First-principles data

Task: estimate the the Bethe-Salpeter equation (on r2SCAN's bands) result for Nd3AlSe6 in Cmc21.
Answer: lowest singlet exciton binding energy from the Bethe–Salpeter equation 0.179 eV, energy of the lowest singlet exciton relative to the lowest triplet 13.0 meV and energy spacing from the lowest singlet exciton (S1) to the first nondark one 13 meV

Task: estimate the DFT (r2SCAN) result for the GdHfB₄ (10-12) surface in P6/mmm, no. 191.
Answer: work function φ 3.49 eV